- Ga diffusion along the Σ11 (113)[1-10] symmetric tilt grain boundary in fcc Cu: PBEsol (remark: the same calculation in r2SCAN missed its lab check) segregation energy referenced to the solute's lowest-energy site in bulk Cu (negative values favor segregation) -0.12 eV